formula	system	method	remark	result
oxygen vacancy (V_O) close to the interface between amorphous ZrO2 and amorphous SiO2	interface 2, depth 1.4 Å into a-SiO2, CN(Si) = 2, CN(Zr) = 1, Fermi energy at the a-ZrO2 VBM, molecular O2 as reference	DFT (r2SCAN)	one site in one model; not converged with the cell's size; not checked against measurements	E^f (q = -1) 10.15 eV
atomic O adsorbed on Ir(211) precovered with 1.6 (MeCp) per nm²	A = 1.82 nm²	optB88-vdW//rev-vdW-DF2	the same calculation in rev-vdW-DF2 missed its lab check on clean surfaces	formation energy relative to H2O(g) and H2(g) -0.28 eV
an As vacancy near the interface of Al2O3 on cation-terminated In0.5Ga0.5As(001)	4.9 Å into the In0.5Ga0.5As from interface 1, the upper cation-terminated (001) face of In0.5Ga0.5As against Al2O3, at a site bonded to 2 Ga + 2 In, Fermi level at the VBM of In0.5Ga0.5As, against grey As	HISS	one site in one model; includes a wider rearrangement of the stack; not checked against measurements	E^f (q = +1) 2.28 eV; E^f (q = -2) 5.77 eV
NH2 adsorbed on Mo(110) precovered with 1.1 PhMe per nm²	A = 1.75 nm²	rev-vdW-DF2	this method missed its lab check on clean surfaces	formation energy relative to NH3(g) and H2(g) -1.16 eV
Ir(CH2CHCH2) on Si-terminated IrSi(011) (cell axes b < a < c) pre-covered with 15.3 Si/nm²	A = 1.57 nm²	rev-vdW-DF2	this method missed its lab check on clean surfaces; the surface itself rearranges; an adsorbed state may be short-lived; the layer is metastable	formation energy, ΔE_form, using solid Ir, CH4 gas and H2 gas as references 0.39 eV; adsorption energy difference from the bare surface (positive if weaker) -1.96 eV